{"compound": "wurtzite GaN", "space_group": "P63mc, hexagonal", "system": "vacancy–Mn complex (V_N–Mn_Ga), charge +1, spin 2, about Cs symmetry, nucleus: Ga with 4 N at 1.93 to 1.98 Å, 3.12 Å from the atom with the most spin, mean of 2 alike", "method": "r2SCAN on HSE06 geometries", "quadrupole coupling eQVzz/h of ⁶⁹Ga [MHz]": 12.3, "net spin on the atom (in its Voronoi cell) [electrons]": 0.003}
{"compound": "beta-Ga2O3", "space_group": "C2/m, monoclinic", "system": "vacancy–Zn complex (V_O–Zn_Ga), charge 0, spin 1/2, on the O site with 3 Ga at a mean 1.91 Å and the Ga site with 6 O at a mean 2.00 Å, about C1 symmetry, nucleus: Ga with 5 O at 1.91 to 1.98 Å, 3.51 Å from the atom with the most spin", "method": "r2SCAN on HSE06 geometries", "remark": "this charge is never the stable one", "quadrupole coupling eQVzz/h of ⁶⁹Ga [MHz]": 30.3, "net spin on the atom (in its Voronoi cell) [electrons]": 0.059}